Computed values

According to r2SCAN with HSE06 band edges, Ga-site W in cubic ordered Ga0.875Al0.125As (F-43m) (an ordered alloy, on the 4a site with 4 As neighbours at a mean 2.46 Å, in the growth that favours it most, with chemical potentials relative to the elements of 0 eV for W and -0.75 eV for Ga) (remark: not checked against measurements) has a defect formation energy at the valence band maximum (q = +3) of 2.48 eV, a defect formation energy at the valence band maximum (q = +1) of 1.87 eV, a defect formation energy at the valence band maximum (q = 0) of 2.82 eV, a defect formation energy at the valence band maximum (q = -1) of 4.12 eV and a defect formation enthalpy with the Fermi energy at midgap of 2.62 eV.
At the HSE06 ΔSCF on r2SCAN geometries level, an In atom (neighbours O at 2.11, 2.13, 2.20, 2.30 and 2.38 Å; H at 1.81 Å; nearest metal In at 3.22 Å; 1.81 Å from the defect) at an O vacancy holding two H (charge 0; as two H on metals; the missing O was bonded to 4 In; nearest metals In at 2.2 Å, In at 2.2 Å, In at 2.2 Å, In at 2.4 Å and In at 3.7 Å) in amorphous In-Ga oxide (In:Ga = 3:1) (remark: not checked against measurements; a learned potential made the glass) shows an In 3d core-level binding energy shift relative to the In average in the defect-free film of 0.07 eV.
At the r2SCAN level, a complex of Y-site Zr and Y-site Ge in cubic yttrium oxide (in its lowest form at each charge) (remark: not checked against measurements) shows a transition level ε(−1/−2) measured from the VBM of 4.34 eV, a pressure coefficient of the (-1/-2) transition level relative to the valence band maximum of 25 meV/GPa and a rate of change with pressure of EC − ET for the (-1/-2) level of 2 meV/GPa.
According to ωB97M-V/SMD//B3LYP-D4, H3PO4-assisted hydrolysis of the Si–N bond in the silicon nitride cluster model SiF3-NHSi(OH)3 in aqueous solution (3 further explicit waters, etchant at 1 mol/L, associative path) (remark: this method missed its lab check) has a relative electronic energy of the pre-reactive complex (separated reactants set to zero) of -49.9 kJ mol⁻¹, an electronic energy change from the separated reactants to the first transition state (forming the Si-O bond) of -44.1 kJ mol⁻¹, a ΔEel (separated reactants → INT1 adduct) of -60.1 kJ mol⁻¹, an electronic energy of TS2 (H transfer) relative to the separated reactants of -46.3 kJ mol⁻¹, an E_elec rel. to isolated reactants (2nd intermediate, adduct) of -91.2 kJ mol⁻¹ and an Eel(TS3, Si–O forming) − Eel(separated reactants) of -76.5 kJ mol⁻¹.